PBEsol with the coupling to phonons run on L12 AgAu3 in Pm-3m, #221 finished: γ = 3.07 mJ/(mol K²)